First-principles data

zinc and tungsten co-doped ZrO2, monoclinic P21/c polymorph, 3.12% and 3.12% of cation sites respectively (fully relaxed Zr30ZnWO64 supercell, one special quasi-random structure) was studied in HSE06 on r2SCAN+rVV10 geometries (remark: not checked against measurements), where its theoretical band gap (counting any defect levels) equals 3.82 eV. wz-AlN:Ca,Zr with 16.7% Ca and 16.7% Zr as percentages of all cation sites ((0001) film under +2% biaxial strain, one quasirandom Al32Ca8Zr8N48 supercell, lowest of the unconstrained polarization-reversal paths found, 48 f.u. reversed) was studied in HSE06 on r2SCAN+rVV10 geometries, where its theoretical band gap (at the transition state) equals 3.01 eV. Within HSE06 on r2SCAN+rVV10 geometries, polar Pca2₁ HfO2 with cation-site fractions of 9.38% Y and 9.38% V (σ = 0, one Hf26Y3V3O64 SQS supercell, coherent polarization reversal with polar/spacer layer exchange) (remark: another path to the same state is lower) is found to have a theoretical band gap (at the transition state) of 3.61 eV. wz-GaN:Sr,Ge with 16.7% Sr and 16.7% Ge as percentages of all cation sites (zero stress, single Ga32Sr8Ge8N48 SQS, lowest-energy unconstrained switching path found, 48 f.u. reversed) was studied in HSE06 on r2SCAN+rVV10 geometries, where its theoretical band gap (at the transition state) equals 1.72 eV. lanthanum and chlorine co-doped monoclinic ZrO2 (P21/c) with cation-site and anion-site dopant fractions of 6.25% and 3.12% respectively (fully relaxed Zr30La2O62Cl2 supercell, one special quasi-random structure) was studied in HSE06 on r2SCAN+rVV10 geometries (remark: not checked against measurements), where its theoretical band gap (counting any defect levels) equals 5.17 eV. Within PBEsol, In-doped zinc-blende ZnO (8.33% of cation sites) with 4.17% compensating cation vacancies (fully relaxed Zn42In4O48 supercell, one special quasi-random structure) (remark: the same calculation in HSE06 missed its lab check) is found to have a theoretical band gap (counting any defect levels) of 0.46 eV. Within PBEsol, monoclinic P21/c Hf0.25Zr0.75O2 with 12.5% cation-site Sc doping and 3.12% of O sites vacant for charge compensation (fully relaxed Zr21Hf7Sc4O62 supercell, one special quasi-random structure) (remark: not checked against measurements) is found to have a theoretical band gap (counting any defect levels) of 3.47 eV. monoclinic ZrO2, space group P21/c, anion-doped with nitrogen (3.12% of anion sites) and containing 1.56% compensating oxygen vacancies (pseudomorphic to the polar phase's (111) plane biaxially strained by +2%, adopting its own minimum-energy orientation, Zr32O61N2 cell) was studied in HSE06 on r2SCAN+rVV10 geometries (remark: not checked against measurements), where its theoretical band gap (counting any defect levels) equals 4.60 eV.